Computed values

| Crystal | Case | Functional | Remark | Result |
|---|---|---|---|---|
| non-crystalline SiO₂ with free OH at an areal density of 1.4 nm⁻² | etch step (*O)3SiF + HF(g) + HF(g) → (*O)2SiF2 + *OH + HF(g) (HF breaking the Si-O back bond, with a second HF as the proton's relay), site: Si, initial bonds: F 1.58 Å, O 1.63 Å, O 1.63 Å, O 1.65 Å, bond broken: 1.65 Å, cell area: 1.45 nm² | rev-vdW-DF2//r²SCAN+rVV10 | not checked against measurements; one patch of a glass that a learned potential made; one site of one small amorphous model; other bonds change too; the surface is metastable, as it has a lower form | reaction energy (from the separated reactants to the separated products) -1.78 eV; reaction energy (from the separated reactants to the adsorbed products, before desorption) -2.24 eV; desorption energy of the gaseous product 0.45 eV |
| SiH₃N(CH₃)₂* → N(CH₃)₂* + SiH₃* on Si-terminated C54-TiSi₂(111) | - | r²SCAN+rVV10//rev-vdW-DF2 | not checked against measurements | reaction energy (each species adsorbed separately) -0.03 eV |
| NH₃* + O* → NH₂* + OH* step on the (110) surface of Mo | - | rev-vdW-DF2 | not checked against measurements | reaction energy (each species adsorbed separately) 0.29 eV |
| the reaction Al(C2H5)(acac)* → Al(acac)* + C2H5* on Al-terminated RuAl(100) | acac: acetylacetonate | rev-vdW-DF2 | this method puts whole depositions too far uphill | reaction energy (each species adsorbed separately) 0.70 eV |
| the reaction AlH3Cl* → AlH3* + Cl* on Al/Co-terminated CoAl(110) | - | optB88-vdW//rev-vdW-DF2 | this method puts whole depositions too far uphill | reaction energy (each species adsorbed separately) -0.09 eV |
| reaction SiCl* → Cl* + Si* on Mo/Si-terminated tetragonal MoSi2(110) | - | RPBE//rev-vdW-DF2 | not checked against measurements | reaction energy (each species adsorbed separately) -0.19 eV |
| bare Ru(0001) | reaction Ta(NMe2)5 → C10H29N5Ta* + H* (by C-H scission; Ta(NMe2)5 = pentakis(dimethylamido)tantalum), 1.01 nm² cell | r²SCAN+rVV10 | not checked against measurements | reaction energy (from the separated reactants to the adsorbed products, with the surface annealed) -3.26 eV |
| the reaction SiFCH3* → CH3* + SiF* on Si-terminated PtSi(011) (axes b < a < c) | - | r²SCAN+rVV10//rev-vdW-DF2 | not checked against measurements | reaction energy (each species adsorbed separately) -0.51 eV |
| clean Cu(111) surface | reaction HfCp(NMe2)3 → C11H22HfN3* + H* (by C-H scission; HfCp(NMe2)3 = (cyclopentadienyl)tris(dimethylamido)hafnium) at a full inhibitor layer of trichloro(propyl)silane (bound by Si(nPr)Cl3 → SiC3H7Cl2* + Cl*; 2.0 per nm²), less one molecule per cell,, simulation cell cross-section 1.48 nm² | optB88-vdW//r²SCAN+rVV10 | not checked against measurements; the inhibitors move aside, over an unknown barrier | reaction energy (from the separated reactants to the adsorbed products) -1.11 eV |
| beta-Si₃N₄ (0001) with 6.0 OH and 6.0 NH groups per nm² | reaction [C4H12NSi]* + Ru(tmm)(CO)3 → [C4H12NSi]Ru(tmm)(CO)2* + CO (Ru(tmm)(CO)3 = tricarbonyl(trimethylenemethane)ruthenium) at a full inhibitor layer of bis(dimethylamino)dimethylsilane (bound by SiMe2(NMe2)2 + H* → SiC4H12N* + C2H7N; 2.0 per nm²), less one molecule per cell,, simulation cell cross-section 1.50 nm² | r²SCAN+rVV10 | not checked against measurements; the slab has a lower form | reaction energy (from the separated reactants to the adsorbed products) 1.03 eV; reaction energy (from the separated reactants to the separated products) 1.04 eV |
| the reaction CH3C(C)(CH3)NH2* → CH3C(CH3)NH2* + C* on Rh(111) | - | RPBE//rev-vdW-DF2 | not checked against measurements | reaction energy (each species adsorbed separately) 0.48 eV |
| the reaction CH3C(C)CH2* → CH3C(C)CH* + H* on Al/Ni-terminated NiAl(110) | - | rev-vdW-DF2 | not checked against measurements | reaction energy (each species adsorbed separately) 0.19 eV |
| reaction Ta(N(CH3)2)4N* → Ta(N(CH3)2)4* + N* on N-terminated ε-TaN(10-11) | - | r²SCAN+rVV10//rev-vdW-DF2 | this method puts whole depositions too far uphill | reaction energy (each species adsorbed separately) 0.61 eV |
| *Al(CH₃)₂ + *RhF₆ → *Al(CH₃)₂F + *RhF₅ on the mixed Al/Rh-terminated RhAl(110) surface | - | RPBE//rev-vdW-DF2 | this method puts whole depositions too far uphill | reaction energy (each species adsorbed separately) -3.98 eV |
| loss of one H atom from adsorbed CCHNHC to the Ni(111) surface, leaving CCHNC* and H* | - | RPBE//rev-vdW-DF2 | not checked against measurements | reaction energy (each species adsorbed separately) 0.08 eV |
| non-crystalline HfO₂ with 6.7 surface OH groups per square nanometer | reaction [C2H3O2]* + Hf(OtBu)4 → OtBu* + [C2H3O2]Hf(OtBu)3* (Hf(OtBu)4 = tetrakis(tert-butoxo)hafnium) at a full inhibitor layer of acetic acid (bound by AcOH + OH* → C2H3O2* + H2O; 6.7 per nm²), less one molecule per cell,, simulation cell cross-section 1.19 nm² | optB88-vdW//r²SCAN+rVV10 | not checked against measurements; one patch of a glass that a learned potential made; other bonds change too | reaction energy (from the separated reactants to the adsorbed products) -1.05 eV |
| reaction Ir(C2H4)2(Cp)* + O* → Ir(cyclo[CCHCHCHCH])(C2H4)2* + OH* on Ir(211) | - | rev-vdW-DF2 | this method puts whole depositions too far uphill | reaction energy (each species adsorbed separately) -1.69 eV |
| reaction Mo((CH3)3CN)2(N(CH3)2)2(NH3)* → Mo((CH3)3CN)2(HN(CH3)2)(N(CH3)2)(NH2)* on Mo/N-terminated β-Mo2N(001) | - | RPBE//rev-vdW-DF2 | this method puts whole depositions too far uphill; the program warned about an electronic state | reaction energy (each species adsorbed separately) -0.37 eV |
| otherwise bare Si(001)-(2×1) | reaction CH3* + H* → CH4(g) (recombinative desorption) at the two atoms of one dimer (Si-CH3 and Si-H), periodic surface cell, 2.36 nm² | RPBE//r²SCAN+rVV10 | not checked against measurements | reaction energy (to the separated products) 1.29 eV |
| organosilicate glass (SiCOH) with CH3/Si = 1/3 (Si₃₀C₁₀O₅₅H₃₀ model) | reaction Si-O + HCl → Si-Cl + H-O of one molecule with one Si-O bond, one representative site, d(Si–O) = 1.62 Å, ∠Si–O–Si = 132°, attacked Si bound to 4 O, leaving O to 2 Si | PBE0-D3(BJ) on r²SCAN+rVV10 geometries | the same calculation in r2SCAN+rVV10 missed its lab check on reaction energies; the glass is a bond-switching model | reaction energy (from the free gas and the empty glass, negative if favourable) 0.62 eV |
| CH₃CH(CH)NC(CH₃)N* + O* → CH₃CH(C)NC(CH₃)N* + OH* step on the (0001) surface of Co | - | r²SCAN+rVV10//rev-vdW-DF2 | not checked against measurements | reaction energy (each species adsorbed separately) 0.51 eV |
| H-covered Si(001)-2×1 | reaction H(g) + H* → H2(g) (abstraction by a radical) at a surface Ge atom next to Ge, periodic surface cell, 2.36 nm² | HSE06-D3(BJ)//r²SCAN+rVV10 | not checked against measurements | reaction energy (from the separated reactants to the separated products) -1.36 eV; reaction energy (from the separated reactants to the adsorbed products, before desorption) -1.40 eV; desorption energy of the gaseous product 0.04 eV |
| the reaction Al(C2H5)(Cp)* → Al(Cp)* + C2H5* on Al-terminated Al3Ta(110) | - | rev-vdW-DF2 | this method puts whole depositions too far uphill | reaction energy (each species adsorbed separately) 0.13 eV |
| B–N bond cleavage in adsorbed BN, leaving B* and N*, on NiSi(111) with mixed Ni/Si termination | - | RPBE//rev-vdW-DF2 | not checked against measurements | reaction energy (each species adsorbed separately) 0.28 eV |
| elementary step SiH₃SiH₂* → SiH₃* + SiH₂* on Ni-terminated δ-phase Ni₂Si(100) (b < a < c setting) | - | RPBE//rev-vdW-DF2 | not checked against measurements; a bond is so stretched that an adsorbate may be little more than its pieces | reaction energy (each species adsorbed separately) -0.21 eV |
| HfAl₂O₅ in non-crystalline form | reaction Al-O + HF → Al-F + H-O of one molecule with one Al-O bond, bond selected as typical, Al–O distance 1.84 Å, first shell of 6 O for the attacked Al and 3 Al for the leaving O, Al–O–Al angles involving the bond 98°, 105° | PBE0-D3(BJ) on r²SCAN+rVV10 geometries | the same calculation in r2SCAN+rVV10 missed its lab check on reaction energies; a learned potential made the glass; other bonds change too; the search is unsure in glasses with a metal; the molecule splits at another bond first; the attacked bond doesn't fully break | reaction energy (from the free gas and the empty glass, negative if favourable) -0.12 eV |
| the reaction SiHBr3* → SiBr3* + H* on Si-terminated NbSi2(10-12) | - | optB88-vdW//rev-vdW-DF2 | not checked against measurements | reaction energy (each species adsorbed separately) -1.03 eV |
| HCl* + O* → OH* + Cl* on an Co/Si-terminated CoSi(100) slab | - | optB88-vdW//rev-vdW-DF2 | not checked against measurements | reaction energy (each species adsorbed separately) -1.07 eV |
| hydroxyl-covered α-Al₂O₃(0001) surface bearing 15.3 bridging OH groups nm⁻² | reaction O-H* + O-SiHCl2* → (O)2SiHCl* + HCl (later ligand exchange; following O-H* + SiHCl3 → O-SiHCl2* + HCl; the grafted Si is bonded to one O of the surface), periodic surface cell, 1.37 nm² | r²SCAN+rVV10 | not checked against measurements | reaction energy (to the separated products) 0.64 eV; reaction energy (to the adsorbed products, before desorption) 0.30 eV; desorption energy of the gaseous product 0.35 eV |
| PF₂* ⟶ PF* + F* at the Si-terminated (011) facet of IrSi (lattice constants b < a < c) | - | optB88-vdW//rev-vdW-DF2 | not checked against measurements | reaction energy (each species adsorbed separately) -0.93 eV |
| W(110) with its terrace covered by 8.0 F per nm² | etch step *WO2F + *F → WO2F2(g) (the W is an adatom, and takes F from the terrace), 1.13 nm^2 surface supercell | r²SCAN+rVV10 | not checked against measurements | reaction energy (to the separated products) 4.10 eV; reaction energy (to the adsorbed products, before desorption) 0.12 eV; desorption energy of the gaseous product 3.98 eV |
| loss of one H atom from adsorbed NH₃ to the Hf/N-terminated HfN(100) surface, leaving NH₂* and H* | - | rev-vdW-DF2 | not checked against measurements; the program warned about an electronic state | reaction energy (each species adsorbed separately) -0.43 eV |